manganese tris(metaphosphate) (space group #9) by PBE+U → formation energy -2.52 eV per atom
CoPtSi2 (space group P4/mmm) by PBE (remark: doubtful: it includes the strain energy of another functional's geometry) → formation energy -0.24 eV per atom